Computed values

The (111) surface of AuCu3-type ScIn3 (space group Pm-3m) (10.3 Å film) was studied in PBE (remark: doubtful: it includes the strain energy of another functional's geometry), where its γ_surf equals 0.50 J/m^2.

The (100) surface of HfO2 (space group Pca21) (10.4 Å film) was studied in PW91 (remark: doubtful: it includes the strain energy of another functional's geometry), where its γ_surf equals 1.28 J/m^2.